Computed values

Crystal & Symmetry & Case & Method & Result \\
\hline
Au₂Br₃Cl & Pm & - & rev-vdW-DF2 & cell volume per atom 28.4 Å^3/atom \\
In2TeSe & Cm & +3% uniaxial strain along [010] & HSE06+D3 & distance from In to its farthest first-shell neighbor 2.859 Å; mean transverse normal strain -1.720 % \\